When a neutral missing N atom (V_N) (next to 2 Al and 3 Mg) in monoclinic Mg₃InAlN₄ (space group Cc, monoclinic) (pure-element reservoirs, 36-atom supercell) is calculated with HSE06 (remark: doubtful: it includes the strain energy of another functional's geometry), the formation energy is 4.70 eV.

We ran PBEsol on a neutral missing C atom (Va_C) in hexagonal V₃C₂Si (space group P6₃/mmc, hexagonal) (pure-element reservoirs, 48-atom supercell) and found that its formation energy is 0.77 eV.

When a neutral As-on-Li antisite (As_Li) in orthorhombic K₂LiAs (space group Cmcm, orthorhombic) (pure-element reservoirs, 32-atom supercell) is calculated with MACE-MPA-0 (machine-learned potential) (remark: doubtful), the formation energy is 0.23 eV.

We ran r2SCAN+SOC on a neutral Ti-on-Mo antisite (Ti_Mo) (site 4 of 4) in tetragonal TiMo₇ (space group P4/mmm, tetragonal) (32-atom cell, Mo-rich growth conditions) (remark: doubtful: it includes the strain energy of another functional's geometry) and found that its formation energy is 0.49 eV.